Computed values

Calculations on the (10-11) surface of LiLa2Mg3 [R-3m] with r²SCAN yield a surface formation energy of 0.82 J m⁻².

With r²SCAN, we obtain for the (110) surface of HgGaAlSiAs4 [P-42_1m] a surface formation energy of 0.66 J m⁻².

Calculations on the (11-23) surface of CdZn4S5 [R3m] with r²SCAN yield a surface formation energy of 0.61 J m⁻².

With r²SCAN, we obtain for the (110) surface of V2BeSi3 [C2221] a surface formation energy of 2.24 J m⁻².

Calculations on the (101) surface of LaOs2B2 [Fddd] with r²SCAN yield a surface formation energy of 1.97 J m⁻².

Calculations on the (21-30) surface of KAgMo6S6 [P-6] with r²SCAN (remark: perhaps lowered by a distortion) yield a surface formation energy of 0.26 J m⁻².

Calculations on the (100) surface of Ag2PdPtS4 [Pbam] with r²SCAN yield a surface formation energy of 0.58 J m⁻².

Calculations on the (110) surface of W2IrAl2 [I4/mmm] with r²SCAN yield a surface formation energy of 2.00 J m⁻².

Calculations on the (001) surface of Pb2ZrTiO6 [I4mm] with r²SCAN (remark: may be polar) yield a surface formation energy of 1.49 J m⁻².

With r²SCAN, we obtain for the (331) surface of Sc2CdZn [Fm-3m] a surface formation energy of 1.44 J m⁻².

With r²SCAN+rVV10, we obtain for the (211) surface of (O2)NbF6 [Immm] (remark: perhaps lowered by a distortion) a surface formation energy of 0.12 J m⁻².

Calculations on the (010) surface of NaMgCl3 [Pnma] with r²SCAN yield a surface formation energy of 0.28 J m⁻².

With r²SCAN, we obtain for the (130) surface of Rb4K4Pt [I4/m] (remark: perhaps lowered by a distortion) a surface formation energy of 0.11 J m⁻².

Calculations on the (102) surface of Mg6GeSb [P4/nmm] with r²SCAN yield a surface formation energy of 0.63 J m⁻².

Calculations on the (100) surface of TiTc2Si [Fm-3m] with r²SCAN yield a surface formation energy of 2.33 J m⁻².

Calculations on the (01-11) surface of Ag2Sn [P-3m1] with r²SCAN+rVV10 yield a surface formation energy of 0.65 J m⁻².

With r²SCAN, we obtain for the (110) surface of SnGe2Si [I-42d] a surface formation energy of 1.08 J m⁻².

With r²SCAN+U, we obtain for the (112) surface of double perovskite Ca3WO6 a surface formation energy of 1.19 J m⁻².

Calculations on the (112) surface of WTc4Si3 [I4/mcm] with r²SCAN yield a surface formation energy of 2.33 J m⁻².

With r²SCAN+rVV10, we obtain for the (213) surface of Ag2CuAsSe4 [I-4] a surface formation energy of 0.45 J m⁻².

Calculations on the (101) surface of Ga4SiS4 [I-4] with r²SCAN yield a surface formation energy of 0.65 J m⁻².

With r²SCAN, we obtain for the (21-30) surface of LuBi3O6 [P31c] a surface formation energy of 0.24 J m⁻².

Calculations on the (110) surface of cubic perovskite CaNiH3 (spin polarization neglected) with r²SCAN yield a surface formation energy of 0.93 J m⁻².

With r²SCAN, we obtain for the (20-3) surface of Cu5Al9TiS20 [C2/m] a surface formation energy of 0.64 J m⁻².